formula, space group, system, method, remark, result
triclinic Cu₄Na₈O₁₆SnTi₃, "P1̄, no. 2", -, r2SCAN+U, -, formation energy -2.04 eV per atom
tetragonal InO, "I4/mmm, no. 139", "temperature: 900, bands: hse06, carriers: electrons, doping: 19", r2SCAN's bands fitted to HSE06's (with spin-orbit coupling), -, "band gap of the bands used, in HSE06 with spin-orbit coupling 1.64 eV"
orthorhombic Ga₂MgN₄Si, "Pmn2₁, no. 31", -, r2SCAN, -, shear modulus 113 GPa; Young's modulus 283 GPa
trigonal Br₂C₃Zr₄, "P3̄m1, no. 164", -, r2SCAN, -, volume 17.3 Å³ per atom
VO2, P21/c, -, SCAN, -, largest atomic moment 0.79 μB; magnetisation 0.36 T; lead of parallel spins over the best other order 15 meV per magnetic atom
tetragonal Ag₃CuMg₄Sb₄, "I4̄c2, no. 120", -, HSE06, -, theoretical band gap 0.20 eV
orthorhombic ordered Fe₇Ga₀.₅Al₀.₅, "Cmmm, no. 65", -, r2SCAN, -, largest atomic moment 2.85 μB; magnetisation 2.20 T; size of the spin polarisation at Fermi level 38 %; lead of parallel spins over the best other order 53 meV per magnetic atom
orthorhombic C₂Mo₂Ti, "Cmcm, no. 63", -, r2SCAN with the coupling to phonons, -, "Sommerfeld coefficient γ in r2SCAN, with any correction for spin-orbit coupling 11.67 mJ/(mol K²)"
rhombohedral F₃N (0001) surface, "R3m, no. 160", -, r2SCAN+rVV10, -, surface energy 0.08 J/m²
hexagonal Al₃FeN₄ (213̄0) surface, "P6₃mc, no. 186", -, r2SCAN, -, surface energy 2.20 J/m²
CuTcO4, P3121, -, r2SCANh, -, formation energy -1.22 eV per atom
rhombohedral ordered Zr₀.₅Ti₀.₅N, "R3̄m, no. 166", -, r2SCAN, -, volume 10.8 Å³ per atom
HgCd3Se4, Pmn21, -, r2SCAN+rVV10, -, theoretical band gap 0.64 eV
orthorhombic La₂Pb₃S₁₂Sn₃ (120) surface, "Pmc2₁, no. 26", -, r2SCAN+rVV10, perhaps lowered by a distortion, surface energy 0.65 J/m²
hexagonal B₃Ir₂, "P6₃/mmc, no. 194", -, r2SCAN, -, magnetic moment 0.00 μB per atom
tetragonal CaPt₂Si₂, "I4/mmm, no. 139", -, r2SCAN, -, formation energy -0.93 eV per atom
orthorhombic OTa₅Ti₄ (101) surface, "Immm, no. 71", -, r2SCAN, -, surface energy 2.09 J/m²
tetragonal B₂TaW, "I4₁md, no. 109", -, r2SCAN, -, density 14.92 g/cm³; energy above competing phases -7 meV/atom; cohesive energy 7.72 eV/atom; states at Fermi level 0.29 per eV per atom
tetragonal Ag₂GeMgTe₄, "I4̄2m, no. 121", "temperature: 600, bands: hse06, carriers: electrons, doping: 19", strained cells' stresses (r2SCAN), -, "longitudinal modulus, as AMSET was given it 61 GPa"
monoclinic O₇PSm₃, "C2/m, no. 12", temperature: 300, "Boltzmann equation in PET-OMat, on a structure that the potential relaxed and DFT didn't", -, "mean lattice thermal conductivity at 300 K by the Boltzmann equation in a learned potential 2.37 W/(m K); lattice thermal conductivity in its best direction at 300 K by the Boltzmann equation in a learned potential 2.75 W/(m K); lattice thermal conductivity in its worst direction at 300 K by the Boltzmann equation in a learned potential 1.70 W/(m K); ratio of the best direction's lattice thermal conductivity to the worst's at 300 K by the Boltzmann equation in a learned potential 1.62; mean lattice thermal conductivity with one isotope of each element at 300 K by the Boltzmann equation in a learned potential 2.38 W/(m K); mean width of the phonons, as a share of their frequency, at 300 K by the Boltzmann equation in a learned potential 1.89 %"
rhombohedral La₂LiMg₁₆ (011̄2) surface, "R3m, no. 160", -, r2SCAN, -, surface energy 0.87 J/m²
CsNb3O8, Cmcm, -, HSE06, -, theoretical band gap 4.13 eV
tetragonal Fe₄GeSe₆, "P4̄m2, no. 115", "double counting: fixed, bands: r2scan, kelvin: 600", "r2SCAN+DMFT at 600 K with a fixed double counting, paramagnetic, with an assumed rate for phonons", -, paramagnet's Seebeck coefficient at 600 K by DMFT -4 μV/K
rhombohedral As₁₀In₁₃K₃, "R3m, no. 160", -, r2SCAN+rVV10, -, bulk modulus 46 GPa
orthorhombic Bi₂S₂Se, "Pnma, no. 62", -, r2SCAN+rVV10, -, free path beyond which half of the heat is carried at 300 K by the Boltzmann equation in r2SCAN 15.9 nm; mean lattice thermal conductivity with one isotope of each element at 300 K by the Boltzmann equation in r2SCAN 1.24 W/(m K); share of the heat-carrying phonons' scattering that is by four-phonon collisions at 300 K by the Boltzmann equation in r2SCAN 10.6 %; lattice thermal conductivity in its best direction at 300 K by the Boltzmann equation in r2SCAN 2.17 W/(m K)
monoclinic ordered W₀.₅Mo₀.₅O₃, "Pc, no. 7", -, r2SCAN+U, without LO-TO splitting, highest zone-center phonon 1050 cm⁻¹
CaMgB4, P6/mmm, -, r2SCAN, -, magnetic moment 0.00 μB per atom
V3Mn15Fe3Si7, R3, "double counting: fixed, bands: r2scan, kelvin: 600", r2SCAN+DMFT at 600 K with a fixed double counting, with mostly assumed scattering, paramagnet's power factor at 600 K by DMFT 10.0 μW/(cm K²); paramagnet's electronic thermal conductivity at 600 K by DMFT 7.8 W/(m K)
triclinic Ba₂F₃₄Mg₁₁Sb₂Tl₂, "P1̄, no. 2", temperature: 300, Boltzmann equation in PBEsol, -, "mean lattice thermal conductivity at 300 K by the Boltzmann equation in PBEsol 1.14 W/(m K); lattice thermal conductivity in its worst direction at 300 K by the Boltzmann equation in PBEsol 1.01 W/(m K); ratio of the best direction's lattice thermal conductivity to the worst's at 300 K by the Boltzmann equation in PBEsol 1.24; mean width of the phonons, as a share of their frequency, at 300 K by the Boltzmann equation in PBEsol 5.27 %; share of the lattice thermal conductivity that is tunnelling between modes at 300 K by the Boltzmann equation in PBEsol 64.24 %"
TiTaRe2, P4/mmm, -, r2SCAN, -, density 16.01 g/cm³; energy above competing phases 9 meV/atom; cohesive energy 7.34 eV/atom; states at Fermi level 0.45 per eV per atom
ilmenite-type MgO₃Sn, -, -, r2SCAN, -, electronic permittivity by r2SCAN 3.57
MgCdSb4, F222, "carriers: holes, per-atom: 0.1", r2SCAN, -, superconducting temperature with 0.1 holes per atom in r2SCAN 7.6 K; superconducting temperature by anisotropic theory with 0.1 holes per atom in r2SCAN 7.7 K; electron-phonon coupling λ with 0.1 holes per atom in r2SCAN 1.22; logarithmic mean energy of the phonons that couple with 0.1 holes per atom in r2SCAN 6.9 meV